HSE06 on r²SCAN geometries gives Si3N4 (P31c) (α-Si3N4-type structure, in shear on (0001) along [11-20], other stresses relaxed) (remark: the indices depend on the axes' setting, which may be turned 180° about c from the usual one; on a coarse k-mesh that may miss the band edges) a band gap (at r2SCAN's highest stress) of 2.60 eV.